## Cr2NiPt9 in P4/mmm
r²SCAN results
volume: 14.7 Å³/atom

## Ag2GeTe4 in I-42m
r2SCAN+rVV10 results
volume: 30.2 Å³/atom

## Sr2Cu5Si3 in Ibam
r²SCAN results
volume: 17.3 Å³/atom

## Ra2LuAmO6 in Fm-3m
r²SCAN results
volume: 16.3 Å³/atom